DFT results

Formula; Symmetry; Method; Remark; Result
Ba2BiCdO6; R-3; r2SCAN; -; "spin polarization of the current (negative for minority spin) 0.00 %; minimum directional plasma frequency 2.42 eV; highest Drude plasma frequency along any direction 2.65 eV; ρλ figure of merit 25.4 10⁻¹⁶ Ω m²; resistivity times electron mean free path along the axis where the product is smallest 23.2 10⁻¹⁶ Ω m²; resistivity times electron mean free path along the axis where the product is largest 26.6 10⁻¹⁶ Ω m²"
TiWRe2; Fm-3m; r2SCAN; -; bulk modulus K 305 GPa
PaSn4; I4/m; r2SCAN; -; "shear modulus 30 GPa; Young's modulus E 78 GPa"
Ir2Te5; P-1; r2SCAN+rVV10; -; formation energy from the elements -0.3 eV per atom
(100)-oriented Gd2Fe3Ni7 surface; Cmmm; r2SCAN; -; E_vac − EF 3.7 eV
Fe4AlSi3; R-3m; r2SCAN; -; magnetic moment 0.0 μ_B/atom
SnGeSi2; Pna21; HSE06; -; calculated Eg 0.9 eV
Zn4Ta2O9; P-3c1; r2SCANh; without LO-TO splitting; top zone-centre optical mode 831 cm^-1